First-principles data

| formula | symmetry | system | theory | remark | result | observed |
|---|---|---|---|---|---|---|
| monoclinic SrPt4As6 | C2/c | substitutional Te on the As site (site 1 of 3), on 1 of 24 sublattice sites | optB88-vdW | doubtful: it includes the strain energy of another functional's geometry | energy of substitution 0.62 eV | - |
| orthorhombic Ga3AlAs4 | Pmm2 | - | rVV10 | - | computed max. energy gap near E_F 0.549 eV; computed HOMO-LUMO energy gap ΔE_HL 0.549 eV | Ga0.75Al0.25As (alloy, F-43m): band gap 1.81 eV (film, 300 K, direct, reflectivity) |